DFT results

DFT (PBE) gives a 2D sheet of ordered In$_{0.5}$Ga$_{0.5}$S (on the lattice of InGaSe2) an average nearest-neighbor distance of 2.445 angstrom, a thickness between the outermost atoms of 4.818 angstrom and a mean bond length between the S site and its 3 nearest neighbours of 2.508 angstrom.
DFT (PBEsol) gives KCuVN$_{2}$ [P-4m2, No. 115] (-1% biaxial strain in the (001) plane) (remark: doubtful) a magnetization M of 0.1 Bohr magnetons per atom.
r2SCAN meta-GGA gives Ba$_{4}$Ni$_{6}$SO$_{16}$ [Fmm2, No. 42] a magnetization M of 0.0 Bohr magnetons per atom.
PBE+D3 predicts that Hg$_{2}$Zn$_{5}$S$_{6}$Te [R3m, No. 160] has an enthalpy of formation of -0.6 eV/atom.
In experiments on GeBi4Te7 (P-3m1), the electron mass is 0.27 m_e (298 K, conductivity mass, strongly degenerate n-type, plasma-edge reflectivity). rev-vdW-DF2 predicts that GeBi$_{4}$Te$_{7}$ [P-3m1, No. 164] (at 4 GPa) (remark: doubtful) has an average electron effective mass of 0.10 mₑ.
MACE-MPA-0 (machine-learned potential) gives B$_{5}$AlN$_{5}$P [P3m1, No. 156] (remark: without LO-TO splitting) a highest phonon wavenumber at q = 0 (without LO–TO splitting) of 1102 cm⁻¹.
DFT (PBEsol) predicts that MoAg [Cmmm, No. 65] (-2% biaxial strain in the (100) plane) has a calculated energy gap of 0.0 eV.
PBE+D3(BJ) predicts that SbI3 [P-31m] has a bulk modulus B$_{0}$ of 11 GPa.